Computed values

Q: What does DFT-r2SCAN give for monoclinic Fr2 I5 Tl3 in C2/m, #12?
A: The volume is 51.6 Å³/atom.

Q: What does DFT (LDA) give for a neutral I vacancy (2-fold site) in RbYIn2I6 in R3 (30-atom cell, from the pure elements) (remark: doubtful: it includes the strain energy of another functional's geometry)?
A: The formation energy is 3.57 eV.

Task: estimate the DFT-HSE06 result for a (010) slab of monoclinic Ni3 Pt1 Si4 in P2<sub>1</sub>/m, #11 (d<sub>slab</sub> = 5.1 Å) (remark: doubtful: it includes the strain energy of another functional's geometry).
Answer: surface energy 1.83 J/m2

Task: estimate the WC result for a (110) slab of cubic Ir1 Ta1 Zn2 in F-43m, #216 (d<sub>slab</sub> = 13.1 Å) (remark: doubtful: it includes the strain energy of another functional's geometry).
Answer: surface energy 2.16 J/m2